DFT results

r²SCAN predicts that Y6Ge4SiTe (space group P21/m) has a bulk modulus of 76 GPa.
r²SCAN gives AgMg₆AlSn₈(BO₃)₁₆ (space group R3̄) a net moment of 0.00 μB per atom.
r²SCAN gives the (0001) surface of TiMnCoNiSb2 (space group R3m) a surface energy of 1.33 J/m².
r²SCAN gives the (114) surface of ZrSi (space group I41/amd) a surface energy of 1.81 J/m².
r²SCAN predicts that scandium molybdenum nitride (ScMo₂N₃) (space group R32) has an energy of formation of -1.00 eV per atom.
r²SCAN predicts that the Ta-Co-Ga compound TaCo₄Ga₃ (space group Pmmn) has a net moment of 0.32 μB per atom.
r²SCAN gives barium tin ruthenium oxide (Ba₃Sn₂RuO₉) (space group P4/mmm) (remark: the magnetic order is undecided) a largest atomic moment of 1.19 μB, a magnetisation of 0.12 T, a size of the spin polarisation at Fermi level of 84 % and a lead of parallel spins over the best other order of 0.0 meV per magnetic atom.
HSE gives calcium zinc molybdenum oxide (Ca₅Zn₇Mo₆O₃₀) (space group P1) a calculated band gap of 2.96 eV.